crystal, space group, case, theory, result
cobalt chromite (CoCr₂O₄), I4₁/amd, "substitutional gallium on the cobalt site, substituted fraction x = 1/4", DFT (r2SCAN), substitution energy -0.1 eV
GaAlNAs, Pmn2₁, -, DFT-PBEsol, transverse speed of sound in a polycrystal 3.454 km/s; elastic Debye temperature 459.1 K
ThSi2-type yttrium disilicide, -, "substitutional gadolinium on the yttrium site, substituted fraction x = 1/10", PBEsol+SOC, "density of states within about 0.4 eV of the Fermi level 0.459 states/eV per atom; net spin moment of the cell 6.7 μB; largest spin moment on one atom 6.677 μB; largest orbital moment on one atom, in size 0.092 μB"
Mo₃Sb, Pm3̄n, -, SG4, density of states within about 0.4 eV of the Fermi level 0.687 states/eV per atom; shear modulus (Hill average) 105.2 GPa; Young's modulus (Hill average) 275.8 GPa; elastic constant C11 423.5 GPa; elastic constant C12 152.2 GPa; elastic constant C44 88.69 GPa